As2 Ca2 Cu1 Pd1 in P-6m2, treated as non-magnetic; DFT-r2SCAN; formation energy -0.98 eV/atom
Cl1 Cu1 Se2 in I2₁2₁2₁; r2SCAN+rVV10; formation energy -0.36 eV/atom
Ag1 Cs1 H2 in I-42d; DFT-HSE06; formation energy -0.09 eV/atom
La4 Li1 Rh1 Si4 in P2₁/m; DFT-PBE; formation energy -0.72 eV/atom
alpha-ThSi2-type LaGe₂; DFT-r2SCAN; formation energy -0.75 eV/atom
LiLaTc2O6 in R32; DFT-r2SCAN; formation energy -2.29 eV/atom
As1 B2 Na1 O6 in P4₃2₁2; DFT-r2SCAN; formation energy -2.03 eV/atom
Nb5 Sn2 V1 in P-4m2; DFT-PBE; formation energy -0.13 eV/atom
NiIn2S4 in Imma; DFT-PBE; formation energy -0.45 eV/atom
Cs2PdI4Br2 in I4/mmm; r2SCAN+rVV10; formation energy -1.02 eV/atom
B1 Eu2 O4 Rb1 in C2/c; DFT-PBE; formation energy -2.42 eV/atom
Au1 Li1 Lu1 Mg1 in F-43m; DFT-r2SCAN; formation energy -0.50 eV/atom
Ba9 Fe1 O10 in P-3m1; r2SCAN+U; formation energy -2.66 eV/atom
Cd1 Mg2 Sb2 in P3m1; DFT-HSE06; formation energy -0.34 eV/atom
Ni1 Si2 Ti2 in P4/mbm; DFT-r2SCAN; formation energy -0.76 eV/atom
B2 Hf1 Hg1 O6 in P1; r2SCANh; formation energy -2.42 eV/atom
Ge4 Rh4 U3 in Cm; DFT-r2SCAN; formation energy -0.52 eV/atom
Li1 O4 Rb2 V1 in Cmc2₁; DFT-PBE; formation energy -2.25 eV/atom
Ac2AgAl in Fm-3m; DFT-r2SCAN; formation energy -0.26 eV/atom
NiWO4 in I41md; r2SCAN+U; formation energy -1.88 eV/atom; vs lab value: NiWO4 (P2/c): formation enthalpy = -1128 kJ/mol (298 K)
TmCd2 in P6/mmm; DFT-r2SCAN; formation energy -0.35 eV/atom
Br1 Eu1 F1 in R-3m; DFT-r2SCAN; formation energy -3.16 eV/atom
CsCaBi in P-62m; r2SCAN+rVV10; formation energy -0.69 eV/atom
Cr1 I6 Tc1 in P4₂/m; r2SCAN+rVV10; formation energy -0.36 eV/atom
Ge1 I2 La2 in P-3m1; DFT-PBE; formation energy -1.30 eV/atom
Mn1 P1 Se3 in R-3; r2SCAN+rVV10; formation energy -0.50 eV/atom
Sr2InNbO6 in P21/c; DFT-r2SCAN; formation energy -2.90 eV/atom
As1 N1 Pt1 Th1 in P4/nmm; DFT-r2SCAN; formation energy -1.28 eV/atom
LiHfTiO4 in Imma; DFT-r2SCAN; formation energy -3.19 eV/atom
Cu1 Li2 O8 W2 in P-1; DFT-r2SCAN; formation energy -2.14 eV/atom
D03 TaW₃; DFT-PBE; formation energy -0.09 eV/atom
Ag1 Cl5 Cs4 in Amm2; r2SCAN+rVV10; formation energy -1.99 eV/atom